Computed values

Q: What does r²SCAN on r²SCAN+rVV10 geometries give for a free-standing (010) film of 6 cation layers cut from polar orthorhombic (Pca21) ZrO2 (polar axis c, 2×1 cell, bare, doped with 2 Al for Zr and 1 O vacancy per 54 Å² cell, dopants in the second cation layer) (remark: not checked against measurements)?
A: The solution energy (taking up corundum and giving off monoclinic ZrO2) is 0.525 eV per Al and the change on doping in the vacuum-level step (face near the dopants minus far face) is -0.44 eV.

Task: estimate the LDA on r²SCAN+rVV10 geometries result for a free-standing (111) film of 6 cation layers cut from polar orthorhombic (Pca21) HfO2 (polar axis c, with 1 × (OH⁻ added on the positive face and H⁺ added on the negative face), doped with 1 Al for Hf and 1 interstitial H per 45 Å² cell, dopants in the outermost cation layer at the polarization's positive face) (remark: not checked against measurements).
Answer: solution energy (taking up corundum and H2O and giving off monoclinic HfO2) -0.568 eV per Al